DFT results

Ni₂As (Cmc2₁), (131) surface plane, NSP calculation by r²SCAN -> E_surf 1.19 J/m^2
Sc3Mg4Al (Immm), (001) surface by r²SCAN -> r2SCAN energy change on adsorption of H₂ without dissociation -0.35 eV
barium hexagallate (P6₃mc), (10-12) surface plane by r²SCAN (remark: may be polar) -> E_surf 1.84 J/m^2
potassium metaplumbate (Cmc2₁), start: r²SCAN by GW (G0W0 from r²SCAN) -> calculated E_gap 3.55 eV
Na2Zn2S3 (P21/c) by r²SCAN+rVV10 -> modulus of elasticity in shear 17 GPa, Young modulus 44 GPa
Ba₂Rh₂In (C2/c) by r²SCAN+rVV10 -> calculated E_gap 0.00 eV
8H-carborundum by HSE -> calculated E_g (direct) 3.85 eV [measured: SiC (cubic, F-43m): smallest direct gap 6.0 eV (300 K)]
In₃GaSb₄ (I-42m), (102) surface plane by r²SCAN (remark: on (102), next to In and Sb) -> activation barrier E_a for dissociative adsorption of H₂(g) calculated with the r2SCAN functional 1.172 eV, DFT-r2SCAN energy of side-by-side H₂ dissociation products 0.38 eV, transition-state energy E_TS for dissociative adsorption of H₂ (r²SCAN) 1.17 eV
In₁₅VSe₁₆S₈ (Cm) by HSE -> calculated E_gap 2.33 eV
CaPd₄As₂ (P4₂/mnm) by r²SCAN -> modulus of elasticity in shear 39 GPa, Young modulus 106 GPa
Ni₃₂B (P-43m), NSP calculation by r²SCAN -> E_form 0.17 eV atom⁻¹
pentatitanium trisilicide (P6₃/mcm) by r²SCAN, from the elastic constants -> polycrystalline longitudinal sound velocity 8.06 km/s, v_t (polycrystal) 4.84 km/s, θ_D from the elastic constants C_ij 641 K [measured: Debye temperature 506 K]